| formula | space group | case | theory | remark | result |
|---|---|---|---|---|---|
| ruthenium silicide (RuSi) | Pm$\bar{3}$m, cubic | free-standing (100) nanofilm (thickness 3.06 nm), 21 atomic planes, both outermost planes Si, [011] transport at 300 K | RPBE on rescaled r²SCAN geometries | not checked against measurements | ballistic conductance per unit width 19.0 G₀/nm; G$_{ballistic}$/A 0.475 ×10¹⁵ S/m²; ballistic conductance per unit area normalised by its bulk value 1.08; electrical conductivity normalized to the bulk value for the same constant relaxation time 0.687 |
| NiSi(010) surface step CH$_{2}$CHCHC(ad) → CHCHCHC(ad) + H(ad) (Ni/Si-terminated, cell edges b < a < c) | - | - | rev-vdW-DF2 | not checked against measurements; the surface itself rearranges | energy change of the surface reaction, each species adsorbed on its own -0.08 eV |
| amorphous InGaZnO$_{4}$ surface with 6.9 OH groups per nm² | - | loss peak (mostly the O-H stretch of OH bonded to Ga and In) in the infrared difference spectrum (after less before, reacting groups only, field normal to the surface, 20 cm-1 line width) of the step O-H* + Si2Cl6 → O-Si(SiCl3)Cl2* + HCl (SiCl3 = trichlorosilyl), 1.2 nm² surface cell | r²SCAN+rVV10 | such values missed their lab check in r2SCAN+rVV10; one small patch, and a learned potential made the glass; the product may have lower forms | harmonic frequency 3772 cm⁻¹ |
| ordered Ge$_{0.25}$Si$_{0.75}$ | P$\bar{4}$m2, tetragonal | point defect Fe$_{Si}$, ordered alloy, 2g site coordinated by 2 Si and 2 Ge, mean distance 2.38 Å | DD-RSH-CAM | this method missed its lab check on levels | classical electron capture barrier ΔE$_{b}$ (initial charge 0) 0.49 eV |
| Mo3Si | Pm-3n | Cr3Si-type structure, in shear on (001) along [110], other stresses relaxed | RPBE | - | shear component of the Cauchy stress at an imposed shear strain of 1.4% 1.49 GPa; shear component of the Cauchy stress at an imposed shear strain of 3.5% 3.74 GPa; shear component of the Cauchy stress at an imposed shear strain of 7% 7.41 GPa; shear component of the Cauchy stress at an imposed shear strain of 10.5% 10.9 GPa; shear component of the Cauchy stress at an imposed shear strain of 14% 14.0 GPa; shear component of the Cauchy stress at an imposed shear strain of 17.5% 16.5 GPa |
| Si$_{0.5}$Ge$_{0.5}$(100) with Si–OH and Ge–H on every dimer, alternating sides along the dimer row | - | N atom (bonded to 2 C and Hf, and to Si of the surface) of intact adsorbed Hf(NMe2)4, surface coverage 0.82 nm⁻² | HSE06 ΔSCF on r²SCAN+rVV10 geometries | not checked against measurements; one random arrangement of the alloy; at best metastable, as a reacted form is lower | core-level shift (CLS) of N 1s referenced to the N atom with 2 C and one Hf as nearest neighbors in an isolated Hf(NMe2)4 molecule 0.59 eV |
| polar Pca2₁ HfO$_{2}$ with cation-site fractions of 12.5% Sc and 6.25% W | - | all stresses relaxed to zero, one SQS model Hf$_{26}$Sc$_{4}$W$_{2}$O$_{64}$, homogeneous (not domain-wall) switching with polar and spacer layers swapped | LDA | the same calculation in r2SCAN+rVV10 missed its lab check; another path to the same state is lower; real films switch at far lower fields | theoretical intrinsic coercivity from the steepest slope of the polarization-reversal path, forward 15.7 MV/cm; E$_{c}$ (intrinsic, max. path slope, backward) 16.5 MV/cm |
| Si(100)(2×1) with two H atoms per dimer (one on each Si) | - | etch step (*Si)2(*SiH)SiH + H2O2(g) → (*Si)(*SiH)SiH(OH) + *Si(OH) (H2O2 breaking the Si-Si back bond; biaxially strained by +2%), cell area 1.23 nm² | r²SCAN+rVV10 | - | Si-O bond length of the shorter new bond in the product structure 1.68 angstrom; interatomic distance of the longer newly formed Si-O bond in the product 1.70 angstrom |
| oxygen interstitial close to the amorphous Al$_{2}$O$_{3}$/amorphous In$_{3}$GaZn$_{2}$O$_{8}$ interface | - | 2.9 Å into the amorphous Al2O3 from interface 2, bonded to 2 Al + 1 In at charge +2, bonded to 2 Al + 1 Zn at charge -2, Fermi level at the VBM of amorphous In3GaZn2O8, against O2 molecules | HSE06 | one site in one model; includes a wider rearrangement of the stack; the defect moves or rebonds away from this site; its depth differs with its charge; not checked against measurements | formation energy for a defect charge of +2 -0.45 eV |
| tetragonal GeO$_{2}$ | - | point defect Tc$_{Ge}$, charge +2, spin 1/2, about D2h symmetry, nucleus: O with 3 Ge at 1.88 to 1.93 Å, 3.33 Å from the atom with the most spin, mean of 4 alike | r²SCAN on HSE06 geometries | - | C$_{Q}$(¹⁷O) 7.68 MHz; atomic spin population (Voronoi partitioning) 0.000 electrons |
| zircon-type HfSiO$_{4}$ | - | point defect Fe$_{Hf}$, charge -1, spin 5/2, about D2d symmetry, nucleus: Si with 4 O at 1.62 to 1.63 Å, 3.56 Å from the atom with the most spin, mean of 4 alike | HSE06 | - | atomic spin population (Voronoi partitioning) 0.005 electrons; local s-channel spin population (PAW-sphere projection) 0.001 electrons; N$_{p}$↑ − N$_{p}$↓ in the atom's PAW sphere 0.003 electrons; d-orbital spin population in the atom's PAW sphere 0.002 electrons |
| the reaction SiH2I2* → SiHI2* + H* on Si-terminated tetragonal MoSi2(112) precovered with 4.0 N(CH3)2 per nm² | - | 1.24 nm² cell | RPBE//rev-vdW-DF2 | the surface itself rearranges | reverse activation energy relative to the separately adsorbed products 0.84 eV |
| Si$_{2}$N$_{2}$O | Cmc2$_{1}$, orthorhombic | point defect Sc$_{Si}$, charge +1, spin 1, about C1 symmetry, nucleus: Si with 1 O at 1.61 Å and 3 N at 1.71 to 1.76 Å, 1.76 Å from the atom with the most spin | r²SCAN on HSE06 geometries | the isotropic part lacks core polarization | ²⁹Si isotropic hyperfine coupling constant 11.4 MHz; ²⁹Si anisotropic HFCC A$_{aniso}$ (A∥ = A$_{iso}$ + 2A_aniso) -0.15 MHz |
| cubic BAs | F-43m | Y on B's site, charge +2, Y relaxed off the site | r2SCAN | rough, as its electronic state depends on the k-points | distance of the yttrium atom from its nominal lattice position 0.97 angstrom |
| short-circuited CoAl/PbZr$_{0.5}$Ti$_{0.5}$O$_{3}$/CoAl (001) heterostructure with Co-terminated CoAl and with PbZr$_{0.5}$Ti$_{0.5}$O$_{3}$ in the tetragonal P4mm phase | - | 16 cation planes thick, ending in (Zr,Ti)O2 below and PbO above, ordered alloy, CsCl-type CoAl strained to fit the film, abrupt single-domain model | r²SCAN+rVV10 | not checked against measurements | top-electrode voltage that equalises the energies of the two polarisation states (to first order) -0.11 V |
| In-Ga-Zn oxide (amorphous, 2:3:1 metal atomic ratio) | - | O atom (bonded to 1 In and 2 Ga; 2.83 Å from the defect) at interstitial H (charge -1; as a hydroxyl; nearest metals Ga at 2.4 Å, Ga at 2.5 Å, In at 2.6 Å, Ga at 2.8 Å and In at 3.2 Å) | LAK on r²SCAN geometries | such values missed their lab check; a learned potential made the glass; the structure isn't a minimum in HSE06; metals trap two of the electrons, and in HSE06 such forms are almost never as stable as charge +1 | ¹⁷O quadrupole coupling constant (C_Q) 4.58 MHz |